Computed values

r2SCAN+rVV10 predicts that a perovskite BaZrO3 supercell of 8 formula units with 1 Zr replaced by Mg and another 1 by W (lowest-energy configuration found, relaxed to zero stress, space group C2/m) (remark: not checked against measurements; its symmetry isn't settled) has an effective coordination number of Zr of 5.9, a largest displacement of Zr from its ideal site of 0.00 Å, a mean bond length of W of 1.934 Å, a shortest bond of W of 1.896 Å, an effective coordination number of W of 6 and a largest displacement of W from its ideal site of 0.00 Å.